Simulation summary

Task: estimate the DFT (PBEsol) result for NaNiO2 (space group P21/c) (+3% shear strain between [100] and [010]).
Answer: magnetic moment 0.25 μB/atom

Task: estimate the DFT (PBEsol) result for VTe4 (space group P4/mcc).
Answer: volume 27.1 Å³/atom